Computed values

Q: What does r2SCAN+rVV10 give for Al0.75Sc0.25N:Si with compensating cation vacancies, layered hexagonal with the layers fixed flat, cation-site fractions 6.25% Si and 2.08% vacant (εxx = εyy = -1% referred to the wurtzite phase's (0001) plane, one SQS realization, Al32Sc12Si3N48)?
A: The ECN of N is 3.2 and the mean bond distance of N to its bonded neighbours is 1.845 angstrom.

Q: What does r2SCAN+rVV10 give for sphalerite-type Al0.75Sc0.25N with 2.08% Ca occupancy of the cation sites and 2.08% O occupancy of the anion sites (fully relaxed, single Al35Sc12CaN47O SQS)?
A: The ECN of N is 3.8, the mean bond distance of N to its bonded neighbours is 1.937 angstrom, the ECN of O is 3.2 and the mean bond distance of O to its bonded neighbours is 1.922 angstrom.

Q: What does r2SCAN+rVV10 give for GaN in the NaCl (B1) structure containing 12.5% magnesium and 4.17% molybdenum on the metal sites (fully relaxed, single Ga40Mg6Mo2N48 SQS)?
A: The ECN of N is 5.7 and the mean bond distance of N to its bonded neighbours is 2.106 angstrom.

Q: What does r2SCAN+rVV10 give for zinc blende AlN with Mg on 8.33% of the cation sites and Sn on 8.33% of the cation sites (stress-free, one quasi-random Al40Mg4Sn4N48 cell)?
A: The ECN of N is 3.9 and the mean bond distance of N to its bonded neighbours is 1.914 angstrom.